Task: estimate the rVV10 result for LaCoGe (P4/nmm) (-0.75% biaxial strain in the (001) plane).
Answer: density of states N(E) averaged over approximately EF ± 0.2 eV 0.623 states/eV per atom, near-EF spin polarization 23.05 %, largest local magnetic moment (spin contribution) 0.523 Bohr magnetons, magnetocrystalline anisotropy energy (positive for an easy axis) -0.029 meV per atom, uniaxial magnetocrystalline anisotropy constant Ku (positive for easy axis) -0.219 MJ/m³ and mL (most magnetic element) 0.024 Bohr magnetons

Q: What does LMBJ give for monoclinic S2As2O9 (P21/c) (at a pressure of 2 GPa) (remark: doubtful: the result may have an error that comes from the set-up or the analysis)?
A: The conduction-band effective mass is 2.27 m₀.

Q: What does r2SCAN give for tetragonal Ca3In2O6 (I4/mmm) (at a pressure of 12 GPa)?
A: The calculated smallest direct gap is 2.717 eV.

Q: What does PBEsol give for Sc2CoNiO6 (P21/c) (remark: doubtful: two programs disagree under PBEsol)?
A: The density of states N(E) averaged over approximately EF ± 0.4 eV is 0.474 states/eV per atom.